Computed values

With r2SCAN, we obtain for Li3Pt2Bi2 (I-42d) a crystal density of 10.55 g/cm³, a formation energy with respect to competing phases of -23 meV per atom, an atomisation energy per atom of 3.51 eV atom⁻¹ and an electronic density of states at the Fermi level N(EF) of 0.41 per eV per atom. With r2SCAN, we obtain for tetragonal Pm2AuZn (P4/mmm) a crystal density of 9.41 g/cm³, a formation energy with respect to competing phases of 22 meV per atom and an electronic density of states at the Fermi level N(EF) of 0.67 per eV per atom.